DFT results

Q: What does r2SCAN+D4 give for InGaAl2P3As [No. 8] (remark: doubtful: it includes the strain energy of another functional's geometry)?
A: The mixing energy relative to In2Al2P3As and Ga2Al2P3As in the Fmm2 structure is -0.499 meV atom⁻¹.